Simulation summary

At the WC level, a sheet of WS2 shows a density of states within about 0.2 eV of the Fermi level of 0.433 states/eV per atom. At the MACE-MPA-0 (machine-learned potential) level, ScAl2GaO6 (R3) (remark: without LO-TO splitting) shows a top optical phonon of 674 cm⁻¹. At the PBE level, LuYSc2O6 (P4/mmm) (on the lattice of LuYAl2O6) shows a mean distance to the nearest neighbour of 2.003 Å and a mean distance from the Sc site to its 6 nearest neighbours of 1.851 Å. According to LDA, Al4Se3Te3 (P2/m) has a density of states within about 0.2 eV of the Fermi level of 0.183 states/eV per atom. At the GFN1-xTB (tight binding) level, MoWS2Se2 (P-6m2) (ε_biax = -0.75% in the (0001) plane) shows an energy relative to the unstrained cell of 1.264 meV/atom and a mean in-plane stress, positive in tension of -1.494 GPa. At the MACE-MPA-0 (machine-learned potential) level, Ag2Ni3 (R-3m) shows an energy of formation of 0.2 eV per atom. According to LAK, Cr2O3 (R-3c) (ε_biax = -0.5% in the (0001) plane) has a largest spin moment on one atom of 2.765 μB. When unstrained Cr2O3 (R-3c) is measured, the ordered moment is 2.8 μB (for Cr, 4.2 K). At the HSE06 level, a two-dimensional crystal of MoSe2 (in-plane strain: -1.5%, biaxial) shows an electron affinity of 3.6 eV. According to GFN1-xTB (tight binding), CoNiSi4 (R-3m) (+1% biaxial strain in the (10-10) plane) has an energy relative to the unstrained cell of 1.230 meV/atom and a mean in-plane stress, positive in tension of 1.393 GPa. At the PBE+D3(BJ) level, SiO2 (P6222) (ε_biax = +1.5% in the (10-10) plane) shows an energy relative to the unstrained cell of 3.781 meV/atom and a mean in-plane stress, positive in tension of 3.072 GPa. At the GW (G₀W₀@PBE) level, BN (F-43m) (ε_biax = -2.4% in the (001) plane) shows a calculated band gap of 5.8 eV. When unstrained BN (zincblende, F-43m) is measured, the band gap is 6.3 eV (single crystal, indirect, band edge emission). At the PBEsol level, In2VPO8 (Amm2) (+3.6% equibiaxial strain in (001), other strain components zero) shows an energy relative to the unstrained cell of 21.77 meV/atom and a mean in-plane stress, positive in tension of 7.263 GPa. At the PBEsol level, CdZnS2 (P3m1) (ε_biax = +1% in the (10-10) plane) shows a hole mass (harmonic mean over directions) of 0.425 m_e, an energy relative to the unstrained cell of 1.285 meV/atom and a mean in-plane stress, positive in tension of 1.075 GPa. At the rev-vdW-DF2 level, MgCu3O4 (P4mm) shows a calculated band gap of 0.0 eV. According to MACE-MPA-0 (machine-learned potential), Co2Ti2NiCuAl6 (Pmm2) has a shear modulus (Hill average) of 64.72 GPa and a Young's modulus (Hill average) of 169.3 GPa. At the MACE-MPA-0 (machine-learned potential) level, Pt2Pd2GeSi3 (Pm) shows a volume of 15 Å³ per atom. According to rev-vdW-DF2, W3MoSe5Te3 (P3m1) (remark: doubtful: the gap is so narrow that the bands may be inverted) has a hole mass (harmonic mean over directions) of 0.798 m_e. According to LDA, AlBP2 (P3m1) (remark: without LO-TO splitting) has a top optical phonon of 709 cm⁻¹. According to GW (G₀W₀@PBE), GaN (Fmm2) has a calculated smallest direct gap of 2.767 eV. In the lab, GaN (2H, P63mc) shows a band gap of 3.4 eV. At the PBE level, In2GaAlAs4 (Pmm2) (strained +1.2% in shear between [100] and [001]) (remark: doubtful: the gap is so narrow that the bands may be crossed or inverted) shows a calculated band gap of 0.1 eV. According to optB88-vdW, Pb2HfSnO6 (P4/mmm) (remark: doubtful: it includes the strain energy of another functional's geometry) has an energy of formation of -2.2 eV per atom. At the HSE06 level, LaGdO2Te (P3m1) shows a largest spin moment on one atom of 6.859 μB. At the r2SCAN+rVV10 level, Ta2Re2SeTe7 (P3m1) (at 3 GPa) shows a lattice constant a of 3.584 Å, a lattice constant c of 26.16 Å, a density of 9.736 g/cm³, a mean distance to the nearest neighbour of 2.694 Å, a shortest distance from Se to its first shell of neighbours of 2.524 Å and a longest distance from Se to its first shell of neighbours of 2.524 Å. At the PBE level, YBi2O4Cl (P4/mmm) ([001] axis strained uniaxially by +0.75%) (remark: doubtful) shows a hole mass (harmonic mean over directions) of 1.040 m_e.